Computed values

compound & case & functional & remark & height above the topmost non-hydrogen atom of the adsorbate-free surface [Å] \\
\hline
hydroxylated monoclinic HfO2(-111) surface (2.3 terminal OH/nm², 2.3 bridging OH/nm²) & O atom (bonded to C; O-C 1.15 Å) of intact adsorbed Cr(CO)6, at a coverage of 0.76/nm² & r²SCAN+rVV10 & a bond of the surface opens & 4.3 \\